formula & symmetry & method & remark & result \\
\hline
rhombohedral La$_{2}$Rh$_{3}$Ni & R$\bar{3}$m, no. 166 & PBEsol & - & near-Fermi-level density of states (DOS, window half-width ≈ 0.2 eV) 0.564 states/eV per atom; arithmetic mean of the Voigt and Reuss shear moduli 45.46 GPa; Hill-averaged Young's modulus 123.5 GPa; elastic stiffness coefficient c$_{11}$ 220.7 GPa; elastic stiffness coefficient c$_{12}$ 109.4 GPa; elastic stiffness coefficient c$_{13}$ 105.5 GPa \\
orthorhombic Y$_{2}$IrSi & Amm2, no. 38 & HSE06 & - & lowest zone-center optical phonon frequency (negative if imaginary) 89.19 cm⁻¹ \\
monoclinic In$_{2}$B$_{2}$PSbAs$_{2}$ & Pm, no. 6 & AM05 & - & volume per atom 20 A^3/atom \\
Ba2Ir2CoRhB4 & C222 & PBEsol & without LO-TO splitting & highest optical phonon frequency at Γ 730 cm⁻¹ \\
trigonal Pd$_{2}$AuIn$_{2}$ & P3m1, no. 156 & PBEsol & - & bulk modulus B 124 GPa \\
triclinic MnGa$_{2}$S$_{2}$Se$_{2}$ & P1, no. 1 & M08-HX & - & maximum spin magnetic moment on a single atom 4.505 μ_B \\
Tl2Cu6SeS3 & Cm & r2SCAN+SOC & doubtful: it includes the strain energy of another functional's geometry & heat of formation -0.3 eV per atom \\
orthorhombic FrCs$_{3}$Cl$_{4}$ & Cmmm, no. 65 & HSE06 & without LO-TO splitting & highest optical phonon frequency at Γ 132 cm⁻¹ \\